Calculated properties

Ca₅AgIn₄ [P4/mmm, No. 123] by r2SCAN => ρλ product along the least favorable axis 18.3 ×10⁻¹⁶ Ω m²
YUC₂ [R3̄m, No. 166] by r2SCAN => N_4d(EF) of Y in states/(eV·Y atom) 0.17, N_6d(EF) of U in states/(eV·U atom) 0.066, N_5f(EF) of U in states/(eV·U atom) 1.06, N_2p(EF) of C in states/(eV·C atom) 0.059
Cs2Rh2NpS6 [C2/m] by HSE06 => calculated Eg 2.13 eV
Ru2NbIn [Fm-3m] by r2SCAN => number of 4d electrons per ruthenium atom in filled states 7.4, normalized first moment of the occupied Ru 4d projected density of states about EF -2.88 eV, number of 4d electrons per niobium atom in filled states 3.9, normalized first moment of the occupied Nb 4d projected density of states about EF -3.51 eV, number of 5s electrons per indium atom in filled states 1.0, normalized first moment of the occupied In 5s projected density of states about EF -7.22 eV
Ca₂Zn₆Ga [P3̄m1, No. 164] by r2SCAN => number of 3d electrons per zinc atom in filled states 10, normalized first moment of the occupied Zn 3d projected density of states about EF -7.56 eV, number of 4s electrons per gallium atom in filled states 1.6, normalized first moment of the occupied Ga 4s projected density of states about EF -6.41 eV, number of 4p electrons per gallium atom in filled states 3.7, normalized first moment of the occupied Ga 4p projected density of states about EF -2.52 eV
ZnGaPS [R3m, No. 160] by r2SCAN+SOC => valence-band spin splitting 0.00 meV, conduction-band spin splitting 0.00 meV, conduction-band spin-splitting coefficient α 0.06 eV Å
RbNa₂GeF₈ [P2/m, No. 10] by HSE06 => calculated Eg 4.36 eV
CaPtAl₂Si [I4mm, No. 107] by r2SCAN => absorptive part of the interband relative permittivity at 0.5 eV 12, absorptive part of the interband relative permittivity at 0.75 eV 9.8, absorptive part of the interband relative permittivity at 1 eV 9.7, absorptive part of the interband relative permittivity at 1.25 eV 16, absorptive part of the interband relative permittivity at 1.5 eV 12, absorptive part of the interband relative permittivity at 2 eV 22